Simulation summary

When Ir4 Ni5 (100) [I4/mmm, No. 139] (film thickness 7.8 Å) is calculated with PBEsol, the total magnetic moment per atom is 0.26 Bohr magnetons per atom.